Computed values

At the DD-RSH-CAM level, K on Hf's site in HfSiO4 (space group I41/amd) (remark: this charge state isn't settled) shows a d_min(K–O), q = -3 of 2.33 Å and an off-center distance of the K dopant, charge state -3 of 0.00 Å.